Formula	Symmetry	Method	Result
Ca2GeSn2Te5	R-3m	DFT-r2SCAN	energy of formation -0.84 eV/atom
Ca2GaAlSi2	P-6m2	r2SCAN+rVV10	net moment 0.00 μB/atom
CoNi3O4	Cmmm	r2SCAN+U	largest atomic moment 2.58 μB; magnetisation 0.16 T; lead of parallel spins over the best other order -98 meV per magnetic atom
I2KNaO6	R3	DD-r2SCANH with spin-orbit coupling	theoretical band gap 5.39 eV
Sr2P2S6	P21/c	r2SCAN+rVV10	volume 23.6 Å³/atom
B2C6Sr	P6/mmm	DFT-r2SCAN	net moment 0.00 μB/atom
N2SrZr	R-3m	DFT-HSE06	theoretical least direct gap 1.73 eV
BrCu2I	P3m1	r2SCAN+D4	density-of-states mass of the electrons 0.29 mₑ; electrons' least distance to the next band, among the states near their edge 2.22 eV; electron mass in the lightest direction 0.23 mₑ; electron mass in the heaviest direction 0.34 mₑ; electrons' distance to the next band at their edge 2.31 eV; density-of-states mass of the holes 4.31 mₑ